Computed values

compound; symmetry; system; method; remark; result
vapor-phase ligand metathesis of NbF₅ with SiCl(CH₃)₃ giving NbClF₄ and SiF(CH₃)₃; -; -; ωB97X-D3(BJ); -; "internuclear separation of the reacting Nb–F bond in the first reactant 1.87 Å; first-reactant Mayer bond order for the Nb–F bond that undergoes reaction 0.93; q_Hirshfeld(Nb) in the first reactant 1.16 e; reacting Si-Cl bond distance in reactant 2 2.08 Å; second-reactant Mayer bond order for the Si–Cl bond that undergoes reaction 1.09; Hirshfeld charge on Si in the second reactant 0.39 e"
amorphous In-Ga-Zn-O (In:Ga:Zn = 1:2:1); -; metal atom (of those within 4 Å) whose 1s level changes most at an O vacancy (charge +2); HSE06 on r2SCAN geometries; "such values missed their lab check; a learned potential made the glass; some sites aren't minima in HSE06; some sites include a lasting rearrangement of the glass"; "⁷¹Ga nuclear quadrupole coupling constant C_Q (mean absolute value, 16 sites with Ga in that position) 30.1 MHz; lowest gallium-71 quadrupolar coupling magnitude C_Q across 16 sites where the atom is gallium 10.1 MHz; highest gallium-71 quadrupolar coupling magnitude C_Q across 16 sites where the atom is gallium 58.0 MHz; 1σ scatter in the magnitude of C_Q(⁷¹Ga) over 16 sites occupied by Ga 14.0 MHz; site-averaged size of the nuclear quadrupole coupling constant C_Q of ⁷¹Ga over 12 sites with 4 O neighbors 29.7 MHz; site-averaged size of the nuclear quadrupole coupling constant C_Q of ⁷¹Ga over 3 sites with 5 O neighbors 22.6 MHz"
non-crystalline Ga-Zn oxide of metal composition Ga:Zn = 2:1; -; "Ga atom (with a share of the trapped electrons; neighbours O at 1.86, 1.88 and 2.03 Å; nearest metal Ga at 2.39 Å; 1.89 Å from the defect) at an O vacancy (charge 0; the missing O was bonded to 3 Ga; nearest metals Ga at 1.4 Å, Ga at 1.9 Å, Ga at 2.7 Å, Zn at 3.2 Å and Ga at 3.5 Å)"; r2SCAN meta-GGA; a learned potential made the glass; change in s-orbital occupation in the atomic sphere relative to the same atom in the defect-free structure 0.12
non-crystalline In-Ga oxide of metal composition In:Ga = 1:1; -; O atom (bonded to 1 In and 2 Ga at 1.81 to 2.14 Å), non-defective cell, melt-quench realization 5; r2SCAN with semicore states; "such values missed their lab check; a learned potential made the glass"; C_Q (e²qQ/h) of ¹⁷O 4.97 MHz
amorphous InGaZnO₄ with a surface OH density of 6.9 nm⁻²; -; "band of the bend of OH bonded to Ga (the higher in wavenumber of 2 such; one mode per cell) at the reacting site before the step O-HfCl3* + H2O → O-HfCl2(OH)* + HCl (earlier: HfCl4 binds at O-H and loses Cl as HCl), 1.2 nm² supercell"; r2SCAN+rVV10; "not checked against measurements; one small patch, and a learned potential made the glass; other bonds also changed, which the equation doesn't show"; surface-normal component of the infrared intensity per cell 26 km/mol
hydroxylated m-HfO₂(1̄11) with 2.3 terminal OH, 2.3 bridging OH and 2.3 H₂O per nm²; -; "O atom (in C5H7O2; bonded to C, and to Hf of the surface) of reacted acetylacetone (enol) (split into C5H7O2 (on Hf) and H (on O)), adsorbate coverage of 0.76 per nm²"; r2SCAN+rVV10; other products may be lower; "bonded O–C distance 1.28 Å; adsorbate–surface O–Hf bond length 2.13 Å; height relative to the topmost heavy atom of the surface before adsorption 0.2 Å"
substitutionally Sn-doped MgZnO₂ (Pmc21), Sn_Zn on 3.12% of the Zn sites, 6.6×10²⁰ cm⁻³; -; periodically doped ordered alloy, neutral impurities, r2SCAN cell parameters from before doping; r2SCAN meta-GGA; not checked against measurements; "mean Δa/a_0 (free cell) 0.260 %; free-cell lattice strain along a 0.113 %; lattice strain along b if the cell were freed 0.229 %; relative change in lattice parameter c on relaxing the cell 0.437 %; linear lattice strain per unit dopant concentration 3.93 Å3; computed bandgap shift caused solely by the dopants' lattice strain -0.030 eV"
wurtzite AlN with 16.7% Ca and 16.7% Zr on the cation sublattice; -; (0001) thin film, -1% epitaxial strain, one Al₃₂Ca₈Zr₈N₄₈ SQS supercell, lowest unconstrained path found for ferroelectric switching of 48 f.u.; r2SCAN+rVV10; not checked against measurements; polarization switching barrier 26.3 meV per formula unit
wurtzite AlN; P63mc; Be on Al's site next to C on N's site, charge -1, spin 1/2, about C3v symmetry, nucleus: Al with 4 N at 1.89 to 1.90 Å, 4.79 Å from the atom with the most spin, mean of 3 alike; PBEsol on HSE06 geometries; -; "²⁷Al quadrupolar coupling constant 0.85 MHz; site spin magnetisation (Voronoi-cell integration) 0.006 electrons"
zinc substituting for Cu at the (211) twin boundary in θ-CuAl₂; -; solute concentration per unit boundary area: 2.71 nm⁻²; r2SCAN meta-GGA; may include another fault beside the boundary; "nearest-neighbour Zn–Cu spacing (minimum) 2.37 Å; nearest-neighbour Zn–Al spacing (minimum) 2.61 Å; Bader charge on the zinc solute -0.77 e; increase in normal expansion over the pure, solute-free grain boundary 0.05 Å"
HfC; #225; point defect Sn_C, Δμ_i ≤ 0 and vacancy E_f ≥ 0 as the only bounds on the rich limits, no limits from other compounds; PBEsol on r2SCAN geometries; not checked against measurements; "defect formation energy of dissolved Sn, Hf-rich chemical potentials, bulk Sn reference 5.30 eV; defect formation energy of dissolved Sn, C-rich chemical potentials, bulk Sn reference 6.52 eV"
Cl-terminated Si₀.₅Ge₀.₅(100)-(2×1) with one Cl per dimer atom; -; "etch step (*Si)GeCl3 + Cl2(g) → *SiCl + GeCl4(g) (Cl2 breaking the last Ge-Si back bond; once the site has reacted with 2 Cl2), at the Ge that starts bonded to Cl at 2.18, Cl at 2.18, Cl at 2.19, Cl at 2.77 and Si at 2.53 Å, whose 2.53 Å bond breaks, 1.22 nm² cell"; r2SCAN+rVV10; "includes the strain of a crowded layer; its k-points omit Γ, so the gap may be too wide; one random arrangement of the alloy"; "vacuum-referenced highest occupied eigenvalue of the slab prior to the step -6.57 eV; energy of the lowest unoccupied state of the initial slab, referenced to vacuum -5.03 eV"
hafnon (HfSiO₄); -; (Si_Hf–Va_O) defect complex, charge -2, atom: O with 2 Si at 1.63 to 1.89 Å and 1 Hf at 2.23 Å, 1.9 Å from the defect; HSE06 ΔSCF on r2SCAN geometries; such values missed their lab check; change in oxygen 1s binding energy from its perfect-crystal value -0.53 eV
α-Al₂O₃; -; (C_O–Hf_Al) defect complex, charge 0, spin 1/2, about C1 symmetry, nucleus: Al with 5 O at 1.87 to 2.06 Å and 1 C at 1.91 Å, 1.91 Å from the atom with the most spin; DD-PBE0 on HSE06 geometries; the isotropic part lacks core polarization; "a_iso(²⁷Al) -37.4 MHz; ²⁷Al anisotropic hyperfine constant b (A∥ = a + 2b) -0.47 MHz"
AbA AbA MoSSe bilayer, upper layer S-Mo-Se and lower layer Se-Mo-S (bottom to top); -; out-of-plane pressure of 8 GPa, stacking labeled bottom to top, anions in uppercase; HSE06-D3(BJ) on r2SCAN+rVV10 geometries; "not checked against measurements; sensitive to the layer spacing, which this method didn't relax"; relative enthalpy ΔH with respect to AbA BcB stacking 410.78 meV per unit cell
wurtzite GaN with Be on 12.5% of the cation sites and Ge on 12.5% of the cation sites; -; stress-free, one quasi-random Ga36Be6Ge6N48 cell; r2SCAN+rVV10; not checked against measurements; "ε_11^S (static, ⊥ c) 9.88; ε_∥(0) for E ∥ c at fixed strain 11.05"
reaction Al(CH3)2Cl* → Al(CH3)2* + Cl* on Al-terminated RuAl(100) precovered with 1.9 chd per nm²; -; 1.61 nm² cell, chd: 1,3-cyclohexadiene; RPBE//rev-vdW-DF2; -; "activation barrier relative to the adsorbed reactant 0.49 eV; E_TS − E(gas-phase reactant) 0.00 eV"
Ir(100) with adsorbed BH₂OC(CH₃)(CHC(CH₃)(O)); -; -; rev-vdW-DF2; "this method missed its lab check; a bond is so stretched that an adsorbate may be little more than its pieces; a lower, chelated state may have been missed; some starts fell apart, so it may be short-lived"; "adsorption energy E_ads (negative = bound) -2.33 eV; formation energy relative to BH₃(g), H₂O(g), CH₄(g) and H₂(g) 1.23 eV"
InAlP₂ (P-4m2) with 6.25% of the P sites occupied by Ge (1.4×10²¹ cm⁻³); -; periodically doped ordered alloy, neutral impurities, r2SCAN cell parameters from before doping, excluding SOC; HSE06 on r2SCAN geometries; "not checked against measurements; unreliable, as the coarse k-mesh may polarize the carriers falsely; its carriers are neither clearly free nor bound"; CBM exchange splitting ΔE_ex (minority − majority) 0.023 eV
Si–H oxidation in Si(SiH₃)₃–H (Si model cluster) by HO₂⁻(aq); -; reactants plus 4 explicit H2O, etchant conc. 1 M, multistep oxidative route; PBE0-D3(BJ)/SMD//B3LYP-D4; "this method missed its lab check; the change with temperature is unreliable"; common logarithm of the transition-state theory (TST) rate per bond per second in 1 molar etchant at 80 °C -0.5
single Pt adatom on monolayer h-BN under 1.5% of biaxial tension; -; -; DFT (PBEsol); the same calculation in r2SCAN+rVV10 missed its lab check on metal adatoms; adatom adsorption energy E_ads (gas-phase atom as zero, negative if bound) -2.214 eV
Cu(111) (clean surface); -; "C atom (bonded to O and Co; one of 2 alike) of intact adsorbed Co2(CO)8, adsorbate coverage of 1.14 per nm²"; PBEsol ΔSCF on r2SCAN+rVV10 geometries; "not checked against measurements; at best metastable, as a reacted form is lower; a charge-transfer final state, so the main line may lie higher"; core-level C 1s binding-energy shift (relative to C bonded to O and Co in gaseous Co2(CO)8, a mean over 6 such atoms, after adding the adsorbate-free surface's work function) -2.18 eV
hydroxylated α-cristobalite SiO₂(101) (single silanols, 4.9 OH/nm²); -; band of the O-H stretch of hydrogen-bonded OH bonded to Si (one mode per cell) at the reacting site after the step O-HfBr3* + NH3 → O-HfBr2(NH2)* + HBr (earlier: HfBr4 binds at O-H and loses Br as HBr), 1.6 nm² supercell; HSE06-D3(BJ); "not checked against measurements; the product may have lower forms"; surface-normal component of the infrared intensity per cell 300 km/mol
the gas-phase oxidative addition RhH(CO)3 + CH3CH2I → RhH(C2H5)I(CO)3; -; -; ωB97M-V//ωB97X-D3(BJ); -; "transmission coefficient κ (Eckart tunneling, highest TS, 100 °C) 1.2; transmission coefficient κ (Eckart tunneling, highest TS, 200 °C) 1.1; transmission coefficient κ (Eckart tunneling, highest TS, 300 °C) 1.1; transmission coefficient κ (Eckart tunneling, highest TS, 400 °C) 1"
Zn-doped InSb (F-43m, 9.0×10²⁰ cm⁻³, 6.25% of In sites substituted); -; periodic dopant array, charge state q = 0, cell fixed to the undoped r2SCAN+rVV10 lattice, no SOC; LAK on r2SCAN geometries; not checked against measurements; VBM position above E_F in the charged, jellium-compensated undoped cell with the same hole count 0.303 eV
rocksalt MgO; -; substitutional vanadium impurity at the Mg site, ground-state structure at each charge state q; r2SCAN meta-GGA; "the supercell may bias an open shell's anisotropy; not checked against measurements"; "minimum dE_f/dε over defect orientations for biaxial tensile strain in the (001) plane, q = +2, E_F at the VBM -41 meV/%; maximum dE_f/dε over defect orientations for biaxial tensile strain in the (001) plane, q = +2, E_F at the VBM -25 meV/%; minimum ∂E_form/∂ε over orientations, uniaxial tension along [110] with lateral relaxation, charge state +2, Fermi level at E_v -20 meV/%; maximum strain derivative of the defect formation energy over orientations, uniaxial tension along [110], charge state +2, Fermi level at the VBM -12 meV/%"
2H-WSe2 (P63/mmc) with Tc on 4.17% of the W sites (6.7×10²⁰ cm⁻³); -; bulk layered crystal, periodic array of neutral dopants, at the undoped r2SCAN+rVV10 lattice, site symmetry mm2, no spin-orbit coupling; r2SCAN on r2SCAN+rVV10 geometries; "not checked against measurements; another form is close in energy, and other methods may prefer it"; "magnetic moment per dopant atom 0.99 μ_B; spin magnetic moment at the Tc site 0.49 μ_B; local magnetic moment on the neighbors of Tc 0.07 μ_B"
unsupported (101) thin film of I41/amd anatase TiO₂ with a thickness of 6 metal-atom layers; -; p(2×1), clean surfaces, 1 substitutional La at Ti sites with 1 F at O sites per 39 Å² cell, dopants in the second cation layer from the surface; r2SCAN+rVV10; not checked against measurements; "average bond-vector distortion on doping, cation layer 1 counted from the dopant side 0.31 Å; average bond-vector distortion on doping, cation layer 2 counted from the dopant side 0.36 Å; average bond-vector distortion on doping, cation layer 3 counted from the dopant side 0.09 Å; average bond-vector distortion on doping, cation layer 4 counted from the dopant side 0.04 Å; average bond-vector distortion on doping, cation layer 5 counted from the dopant side 0.02 Å; average bond-vector distortion on doping, cation layer 6 counted from the dopant side 0.01 Å"
the reaction Zr(CH3CH(CH2)CH3)Br3* → ZrBr3* + CH3CH(CH2)CH3* on Al-terminated D023-ZrAl3(110); -; -; r2SCAN+rVV10//rev-vdW-DF2; the same calculation in rev-vdW-DF2 missed its lab check; activation barrier relative to the adsorbed reactant 0.54 eV
ordered In₀.₅Ga₀.₅As; -; Ga PKA, CuAu-ordered zinc blende, PKA bonded to 4 As, 144-atom supercell, 0 K, recoil ≈3° off [111], 5° from the nearest bond direction, impact parameter 0.2 Å to the As atom 2.5 Å ahead; r2SCAN molecular dynamics; "not checked against measurements; from the kinematics of one head-on collision with a free atom"; "minimum hydrogen ion kinetic energy to reach the recoil threshold for any stable defect 222 eV; minimum helium ion kinetic energy to reach the recoil threshold for any stable defect 60.9 eV; minimum boron ion kinetic energy to reach the recoil threshold for any stable defect 26.9 eV; minimum fluorine ion kinetic energy to reach the recoil threshold for any stable defect 18.6 eV; minimum argon ion kinetic energy to reach the recoil threshold for any stable defect 13.5 eV; minimum arsenic ion kinetic energy to reach the recoil threshold for any stable defect 12.5 eV"
Ta₅N₆; #193; point defect Laᵢ; PBEsol on r2SCAN geometries; not checked against measurements; E_sol(La) vs. bulk La 2.18 eV
Ga₂O₃ with an amorphous structure; -; Ga atom (bonded to 4 O at 1.82 to 1.89 Å), non-defective cell, melt-quench realization 5; r2SCAN with semicore states; "such values missed their lab check; a learned potential made the glass"; ⁷¹Ga quadrupole coupling C_Q (eQV_zz/h) 20.1 MHz